We ran r2SCAN on TiPd3Be2 [P4/mmm, #123] and found that its real part of the dielectric constant at a wavelength of 633 nm is -5.5 and its absorptive part ε2 of the complex permittivity for 633 nm light is 19.